delafossite AgRhO$_2$, (01-12) facet, O-terminated, with AgRh beneath by r2SCAN => surface energy γ 1.18 J m⁻²
Be$_2$Sn$_2$As$_3$P (C2), Be vacancy by r2SCAN with HSE06 band edges (remark: further charges may be stable) => 0–0 transition energy for electron capture starting from charge state 0 0.83 eV, lattice relaxation energy for electron capture by the 0 charge state 0.95 eV, average phonon energy for electron capture in charge state 0 7 meV, lower bound on the Huang–Rhys factor S for electron capture in charge state 0 136.2, configuration-coordinate crossing-point barrier for electron capture by the 0 charge state 0.00 eV
Ba$_2$MnV$_2$O$_8$(OH) (P2$_1$/m), (10-1) facet, terminated by 2 O (out of BaO$_2$), with Ba (out of BaO$_2$) and 2 V beneath by r2SCAN+U => surface energy γ 0.71 J m⁻²
zinc-blende CdS (F-43m), Cd and S on each other's sites, charge: 0 by r2SCAN => formation energy of a pair of neighbouring anti-site defects 6.15 eV
Zn2AlO2N (Cmc21), C on O's site by r2SCAN with HSE06 band edges (remark: further charges may be stable) => number of singly occupied orbitals in the +4 charge state 0.00, number of singly occupied orbitals in the +3 charge state 1, number of singly occupied orbitals in the 0 charge state 2, number of singly occupied orbitals in the -1 charge state 1, number of singly occupied orbitals in the -2 charge state 0.00
Sr2(NO3)(OH)3 (P-62m), Sr vacancy by r2SCAN with HSE06 band edges => 0–0 transition energy for electron capture starting from charge state -1 2.36 eV, lattice relaxation energy for electron capture by the -1 charge state 1.29 eV, average phonon energy for electron capture in charge state -1 80 meV, lower bound on the Huang–Rhys factor S for electron capture in charge state -1 16.3, configuration-coordinate crossing-point barrier for electron capture by the -1 charge state 0.22 eV, photoluminescence peak energy for radiative recombination of a conduction-band electron with the defect in charge state -1 1.06 eV
CaCu$_3$Sn$_4$O$_{12}$ (calcium copper tin oxide) (Im-3) by r2SCAN => mean atomic volume 11.2 Å³/atom
Ba$_3$Si$_2$As$_4$ (C2/c), Te on the As site, 8f lattice site located at 0.24, 0.43, 0.25 by DD-RSH-CAM => (0/+) charge transition level above the VBM 1.41 eV, donor ionization energy (0/+) 0.02 eV
UHf$_2$S$_6$ (uranium hafnium sulfide) (C2/m) by r2SCAN+rVV10 => ΔE$_f$ -1.74 eV per atom
LaRh$_3$Si$_2$ (lanthanum rhodium silicide) (Imma), neutral Si vacancy, silicon chemical potential at its upper limit by r2SCAN => E$_f$ (unrelaxed) 3.61 eV, net magnetic moment change Δμ 0.0 μB
LaCu$_4$GeP$_2$ (P4/nmm), neutral P vacancy, phosphorus chemical potential at its upper limit by r2SCAN => E$_f$ (unrelaxed) 2.17 eV, net magnetic moment change Δμ 0.0 μB
Ta$_2$W$_2$O$_{11}$ (tantalum tungsten oxide) (R-3m), single Ta ↔ W site swap, charge: 0 by r2SCAN+rVV10 => formation energy of a pair of neighbouring anti-site defects 1.31 eV
vendidaite (Al$_2$(SO$_4$)(OH)$_3$Cl·6H$_2$O), (31-1) facet, terminated by H (out of O$_2$H$_3$), with 2 H, half a layer of O, H, O$_2$H$_2$ (out of O$_2$H$_3$) and OH beneath, from the bulk band edges by HSE06 => electron affinity χ 1.12 eV
C$_2$H$_7$FeO$_8$P (P2$_1$/c), (010) facet, H-terminated, with O beneath by r2SCAN+U+rVV10 => change in distance of the outermost H atoms from the slab midplane on relaxation 0.13 angstrom
MgF2 (Pbcn), Zn on Mg's site by r2SCAN with HSE06 band edges (remark: further charges may be stable) => number of singly occupied orbitals in the +1 charge state 1, number of singly occupied orbitals in the 0 charge state 0.00, number of singly occupied orbitals in the -2 charge state 0.00
Bi$_2$Te$_2$O$_7$ (C2/m), (001) facet, terminated by half a layer of O, with Te beneath by r2SCAN => calculated band gap at the surface 2.95 eV